{"compound": "Li7MgCu4Ge4", "space_group": "P-43m", "system": "(221) surface", "method": "r2SCAN+rVV10", "surface energy [J/m2]": 1.19}
{"compound": "GaSCl", "space_group": "P3m1", "system": "(11-20) surface", "method": "r2SCAN+rVV10", "surface energy [J/m2]": 0.48}